Task: estimate the HSE06 hybrid DFT result for cadmium substituting for tin in ilmenite-type zinc metastannate (No. 148) (1 of 8 replaced).
Answer: lattice constant a 5.304 Å, lattice constant c 14.14 Å, mean distance from the doped site to its 6 nearest neighbours 2.177 Å and change in volume per atom 0.552 %